Computed values

formula & symmetry & system & functional & remark & result \\
\hline
isolated slab with 8 metal-atom layers built from bulk ferroelectric Pca21 HfO$_2$ in the (101) orientation & - & polar axis c, with 1 × (O added as a peroxide) on each face per 36 Å² cell & PBEsol on r²SCAN+rVV10 geometries & not checked against measurements; includes the effect of the field from its faces' net charge; it may have no barrier to the lower form; only metastable & surface excess energy per unit area relative to the parent crystal and gaseous O$_2$ at 0 K, averaged over both sides 1.895 J/m²; energy above the monoclinic bulk (space group P21/c), with O$_2$ referenced to the free molecule at 0 K 598.0 meV per cation; energy of the peroxide-bearing film minus that of the bare film and the O$_2$ consumed, per added O -0.171 eV \\
SiO* on Mo(110) & - & - & rev-vdW-DF2 & this method missed its lab check on binding energies & adsorption Gibbs free energy ΔG$_{ads}$(T, p) at T = 200 °C and p = 10 Pa, harmonic approximation -2.12 eV; adsorption Gibbs free energy ΔG$_{ads}$(T, p) at T = 300 °C and p = 10 Pa, harmonic approximation -1.88 eV; adsorption Gibbs free energy ΔG$_{ads}$(T, p) at T = 400 °C and p = 10 Pa, harmonic approximation -1.63 eV \\
InGaZnO4 & P2/m & Sn on Ga's site next to interstitial F, Ga and Zn ordered in rows, charge +1, spin 1/2, about Cs symmetry, nucleus: F with 2 Zn at 1.95 Å and 1 Sn at 2.07 Å, part of the defect, 2.29 Å from the atom with the most spin & PBEsol on HSE06 geometries & in a test radical the isotropic part was over 25% off the all-electron value & a$_{iso}$(¹⁹F) 88.1 MHz; ¹⁹F axial hyperfine parameter (A∥ − a$_{iso}$)/2 50.1 MHz \\
TiN(001)/a-HfO$_2$/TiN(001) MIM structure with 5.2 added oxygen atoms per nm² & - & Ti atom (bonded to 5 N at 1.96 to 2.13 Å and 1 O at 2.24 Å; bonded to the added O; 2.0 Å into the electrode from the electrode's outer plane) at O on N's site (4.3 Å into the electrode from the electrode's outer plane) in a stack & LAK ΔSCF on r²SCAN geometries & atoms' shifts narrowly missed their lab check; one small model of the interface; the stack has a lower, rebuilt form & titanium 2p3/2 photoelectron binding energy E$_b$ below the Fermi level, calibrated to one experimental reference line 455.39 eV; Ti 2p BE shift vs. the mean BE inside the defect-free electrode 0.46 eV \\
gas-phase reaction Li(hfac) → Li + hfac & - & hfac: hexafluoroacetylacetonato & ωB97M-V//PBE0-D3(BJ) & not checked against measurements & BDE at 298 K 534.3 kJ/mol; Gibbs free energy of reaction at 298 K and 1 bar 491 kJ/mol; Gibbs free energy of reaction at 500 K and 1 bar 462 kJ/mol; Gibbs free energy of reaction at 700 K and 1 bar 433 kJ/mol \\
amorphous In-Ga oxide (In:Ga = 1:1) & - & O atom (bonded to 1 In and 2 Ga; 2.39 Å from the defect) at interstitial H (charge -1; as H on metal; nearest metals In at 1.8 Å, Ga at 2.1 Å, In at 2.3 Å, Ga at 3.3 Å and In at 3.4 Å) & r2SCAN meta-GGA & not checked against measurements; a learned potential made the glass; usually not the lowest form at this charge; without the cell's charged background, about 0.2 eV higher per unit of positive charge; with the core hole its sign may differ & initial-state O 1s binding energy relative to the average for oxygen in the defect-free film -0.72 eV; initial-state O 1s core-level shift (CLS) from the same atom's binding energy in the pristine structure -0.71 eV \\
BaNiSn$_3$ & No. 107 & r2SCAN structure & HSE06 + Boltzmann transport with a constant mean free path & the same calculation in r2SCAN missed its lab check & ordinary low-field Hall coefficient R$_H$ for B ∥ a at 295 K (negative for electrons) 0.900 ×10⁻¹⁰ m³/C; weak-field ordinary Hall constant at 295 K for a c-axis field (positive if hole-like) 1.87 ×10⁻¹⁰ m³/C; direction-averaged ordinary low-field Hall coefficient R$_H$ at 295 K (negative for electrons) 1.22 ×10⁻¹⁰ m³/C \\
alpha-quartz silicon(IV) oxide & No. 154 & interstitial H (H$_\text{i}$), charge -1, C1 symmetry & PBEsol at r²SCAN's lattice & - & H–Si bond length at the defect 1.528 angstrom \\
Si(100)-(2×1):Cl with Cl–Si–Si–Cl dimers & - & C atom (in C4H8O; bonded to 2 H and 2 C; one of 2 alike) of reacted butanal (inserted into a surface Si-Si bond), coverage 0.85 per nm² & HSE06 ΔSCF on r²SCAN+rVV10 geometries & other products may be lower & C 1s binding energy (referenced to the vacuum level of the adsorbate-free surface, calibrated to one measured line) 289.76 eV \\
Al,Ce-codoped polar orthorhombic (Pca2_1) HfO$_2$ with Al on 6.25% and Ce on 3.12% of the cation sites and compensating vacancies on 1.56% of the O sites & - & stress-free, one quasi-random Hf29Al2CeO63 cell, single domain, axis 1 the long one and 3 along the polarization as counted from fluorite & DFT-LDA & not checked against measurements & piezoelectric strain constant d$_{33}$ -3.6 pm/V; piezoelectric strain constant d$_{31}$ -0.8 pm/V; piezoelectric strain constant d$_{32}$ -2.4 pm/V; piezoelectric strain constant d$_{15}$ -1.0 pm/V; piezoelectric strain constant d$_{24}$ 9.7 pm/V; d33,f piezo coefficient of a clamped thin film (c-axis direction) -4.64 pm/V \\
isolated neutral Ca–Nb atom pair & - & lowest electronic state found, relative to the separate atoms & scalar-relativistic r²SCAN & not checked against measurements & energy relative to the separated atoms at R = 1.2 Å 53.00 eV; energy relative to the separated atoms at R = 1.3 Å 34.99 eV; energy relative to the separated atoms at R = 1.4 Å 22.76 eV; energy relative to the separated atoms at R = 1.5 Å 14.60 eV; energy relative to the separated atoms at R = 1.6 Å 9.220 eV; energy relative to the separated atoms at R = 1.8 Å 3.513 eV \\
unimolecular gas-phase decomposition of VO(NH$_2$)$_2$ to VO(NH$_2$) + NH$_2$ & - & - & PBE0-D3(BJ)//ωB97X-D3(BJ) & not checked against measurements & 0 K bond dissociation energy 3.99 eV \\
Ti & P63/mmc & B migration by the interstitial mechanism, at the highest saddle for diffusion in three dimensions, B next to 6 Ti & r2SCAN meta-GGA & - & net Bader charge of boron -2.00 e; V$_{Bader}$(B) 15.8 Å3 \\
clean ($\bar{1}$11)-oriented monoclinic ZrO$_2$ surface & - & F atom (bonded to Zr of the surface) of reacted ClF3 (split into ClF (on O and Zr) and 2 × F (on Zr)), coverage 0.75 per nm² & r²SCAN+rVV10 & other products may be lower & d(F–Zr_surf) 1.95 angstrom; perpendicular height above the outermost heavy atom of the adsorbate-free substrate 1.1 angstrom \\
2×1-reconstructed Si$_{0.5}$Ge$_{0.5}$(100) surface, one H per dimer atom & - & etch step (*Ge)2Ge(OH)2 + H2O(g) + H2O(g) → (*Ge)Ge(OH)3 + *GeH + H2O(g) (H2O breaking the Ge-Ge back bond, with a second H2O as the proton's relay; once the site has reacted with 1 H2O), 1.22 nm² cell & ωB97M-V//r²SCAN+rVV10 & r2SCAN+rVV10 missed its lab check on barriers; a lower path may exist; one random arrangement of the alloy & ΔE‡ relative to the adsorbed state 2.44 eV; saddle-point energy relative to the separated reactants 1.41 eV; backward barrier from the adsorbed product state 1.65 eV \\
CH$_2$C(C)CHO + O → CH$_2$C(C)CO + OH reaction with all species adsorbed on Ru(10$\bar{1}$5) & - & - & RPBE//rev-vdW-DF2 & - & activation energy E$_a$ (reference: reactants adsorbed separately) 2.20 eV \\
non-crystalline In-Zn oxide of metal composition In:Zn = 1:3 & - & O atom (bonded to 2 In and 2 Zn; 3.15 Å from the defect) at interstitial H (charge +1; as a hydroxyl; nearest metals Zn at 2.3 Å, In at 2.7 Å, Zn at 2.7 Å, Zn at 2.8 Å and In at 2.8 Å) & LAK on r²SCAN geometries & such values missed their lab check; a learned potential made the glass & C_Q (e²qQ/h) of ¹⁷O 3.21 MHz \\
Σ5 (110)/(7-10)[001] asymmetric tilt grain boundary in fcc Ir & - & - & r2SCAN meta-GGA & this method missed its lab check & interfacial energy of the grain boundary 1.825 J/m²; excess volume per unit area 0.43 angstrom \\
the gas-phase dissociation SeOCl2 → SeOCl + Cl & - & - & PBE0-D3(BJ)//ωB97X-D3(BJ) & not checked against measurements & 0 K bond dissociation energy 2.22 eV \\
splitting of CH$_3$CH(CH$_3$)NCH* into CH$_3$CH(CH$_3$)N* + CH* on the mixed aluminum/nickel-terminated NiAl(110) surface & - & - & RPBE//rev-vdW-DF2 & - & intrinsic activation energy of the surface step, from the adsorbed reactant 1.16 eV \\
SrPd$_3$O$_4$ & No. 223 & r2SCAN structure & r²SCAN+SOC + Boltzmann transport with a constant mean free path & not checked against measurements; it has a gap, or nearly one, in some functional, so may be no metal & Δρ$_⊥$/ρ$_0$ (orbital, averaged over three axes, Bλ = 100 T·nm) 4.3 %; Δρ$_⊥$/ρ$_0$ (orbital, averaged over three axes, Bλ = 1000 T·nm) 140 %; longitudinal Lorentz-force magnetoresistance Δρ/ρ$_0$ (three-axis mean, B × mean free path = 100 T nm) 1.2 %; longitudinal Lorentz-force magnetoresistance Δρ/ρ$_0$ (three-axis mean, B × mean free path = 1000 T nm) 17 % \\
a free-standing (100) film of 6 cation layers cut from brookite (Pbca) TiO2 & - & indexed on a 9.2 × 5.4 × 5.1 Å cell, with 3 HF taken up on each face per 28 Å² cell & one-shot HSE06 on r²SCAN+rVV10 orbitals and geometries & not checked against measurements & surface energy γ (mean of both faces, relative to the crystal and free HF at 0 K) -1.02 J/m²; reaction energy per HF taken up by the bare film (negative if exothermic) -1.158 eV \\
gas-phase reaction SiH(NMe2)3 + HF → SiHF(NMe2)2 + HNMe2 & - & - & transition-state theory on PBE0-D3(BJ) & not checked against measurements; the barrier from the reactants' complex may be much higher & log10 k$_{eff}$ (s⁻¹) per molecule at 100 Pa co-reactant pressure and 200 °C 1.9; log10 k$_{eff}$ (s⁻¹) per molecule at 100 Pa co-reactant pressure and 300 °C 1.9; log10 k$_{eff}$ (s⁻¹) per molecule at 100 Pa co-reactant pressure and 400 °C 2.0 \\
the gas-phase dissociative electron attachment e⁻ + GaHEt2 → GaHEt + C2H5⁻ & - & - & B2GP-PLYP-D3(BJ)//ωB97X-D3(BJ) & not checked against measurements & thermochemical threshold at 0 K 3.29 eV \\
OH-terminated amorphous Ta$_2$O$_5$ (4.7 OH nm⁻²) & - & H2O adsorbed on a full inhibitor layer of trimethoxy(propyl)silane (bound by Si(nPr)(OMe)3 + H* → SiC5H13O2* + CH4O; 1.6 per nm²), 1.27 nm² cell, gas at 10 Pa & transition-state theory on rev-vdW-DF2//r²SCAN+rVV10 & r2SCAN+rVV10 missed its lab check on layers' densities and losses; one patch of a glass that a learned potential made; the slab has a lower form & log10 of the equilibrium fractional coverage by the intact molecule at 250 °C, ignoring reactions -6.9 \\
the reaction CH2CH* + O* → CH2C* + OH* on Cu(111) & - & - & harmonic transition-state theory on RPBE//rev-vdW-DF2 & - & log₁₀(k$_1$/s⁻¹), forward step, per site with θ = 1 for each adsorbed reactant, T = 200 °C 4.6; log₁₀(k$_1$/s⁻¹), forward step, per site with θ = 1 for each adsorbed reactant, T = 300 °C 6.1; log₁₀(k$_1$/s⁻¹), forward step, per site with θ = 1 for each adsorbed reactant, T = 400 °C 7.2; log₁₀(k_−1/s⁻¹), reverse step, per site with θ = 1 for each reacting adsorbate, T = 300 °C 3.1 \\
dissociation of adsorbed CNC(CH3)(O)NC into adsorbed CNC(CH3)NC and O on Ni(111) & - & - & optB88-vdW//rev-vdW-DF2 & the same calculation in rev-vdW-DF2 missed its lab check & intrinsic activation energy of the surface step, from the adsorbed reactant 0.19 eV \\
HCN on Si-terminated tetragonal MoSi$_2$(112) & - & - & detailed balance with unit sticking on RPBE//rev-vdW-DF2 & the same calculation in rev-vdW-DF2 missed its lab check on binding energies; the surface itself rearranges & log10(k$_d$/s⁻¹) for desorption at 200 °C 8.6; log10(k$_d$/s⁻¹) for desorption at 300 °C 10.1; log10(k$_d$/s⁻¹) for desorption at 400 °C 11.2 \\
amorphous In-Ga-Zn-O (In:Ga:Zn = 2:1:1) & - & In atom (neighbours O at 2.13, 2.16, 2.17, 2.17 and 2.26 Å; nearest metal Zn at 2.91 Å; 2.03 Å from the defect) at an O vacancy (charge +1; the missing O was bonded to 1 In and 2 Ga; nearest metals Ga at 1.8 Å, In at 2.0 Å, Ga at 2.2 Å, Zn at 3.4 Å and In at 3.6 Å) & r2SCAN meta-GGA & not checked against measurements; a learned potential made the glass; this method's Ga and In couplings were 30 to 70% too small in two measured radicals; the isotropic part lacks core polarization; this form is never the stable one in HSE06 & ¹¹⁵In isotropic hyperfine coupling constant 782 MHz; ¹¹⁵In HFCC (smallest-magnitude principal component) 744 MHz; second-strongest principal hyperfine coupling to the indium-115 nucleus 751 MHz; principal ¹¹⁵In hyperfine coupling constant of greatest magnitude 851 MHz \\
a free-standing (001) film of 6 cation layers cut from monoclinic (P21/c) Hf0.5Zr0.5O2 & - & Hf and Zr in alternate planes, 1×2 cell, bare & r²SCAN+rVV10 & the same calculation in HSE06 missed its lab check; the k-mesh can miss a band edge & ionisation energy from the bulk band edge (mean of both faces) 7.97 eV \\
dissociative electron capture by gaseous IrCl$_2$ to give IrCl + Cl⁻ & - & - & PBE0-D3(BJ)//ωB97X-D3(BJ) & not checked against measurements & thermochemical threshold at 0 K 0.50 eV \\
SiCl$_3$CH$_3$* dissociation into CH$_3$* and SiCl$_3$* on W(110) & - & - & optB88-vdW//rev-vdW-DF2 & not checked against measurements & reaction energy E$_{rxn}$, non-interacting separate adsorbates -1.49 eV \\